DFT results

formula	space group	system	method	mean outward displacement of first-shell atoms from the defect site [angstrom]	max. displacement of host atoms [angstrom]
barium silver arsenide (Ba8AgAs5)	I-4, tetragonal	neutral Ag_As defect (site 2 of 2), 28-atom host supercell	DFT (r2SCAN)	0.106	0.231